| crystal | space group | functional | result |
|---|---|---|---|
| Zn₂In₂S₅ | R3m, rhombohedral | r2SCAN+rVV10 | first-order pressure coefficient of the electronic gap 95.4 meV/GPa; calculated hydrostatic deformation potential of the gap (dE_g/dlnV) -5.97 eV; calculated hydrostatic deformation potential of the lowest direct gap (dE/d ln V) -5.97 eV; K 62.6 GPa |
| Y₄SiTeSe₂ | P2/m, monoclinic | r2SCAN+rVV10 | shortest Y–Si distance 2.83 Å; shortest Y–Se distance 2.85 Å; shortest Y–Te distance 3.02 Å |
| ScCoPt2 | P4/mmm | r2SCAN | unscreened plasma energy of the conduction electrons 4.38 eV; energy of the lowest-lying plasmon 12.41 eV; total solar absorptance of an opaque surface 44 %; visible light transmittance of a 10 nm film 14 %; absorptive part ε2 of the interband dielectric function averaged from 800 to 2500 nm 23 |
| Hf₂CrAl | P4/mmm, tetragonal | r2SCAN | absorptive part ε2 of the interband dielectric function averaged from 800 to 2500 nm 19 |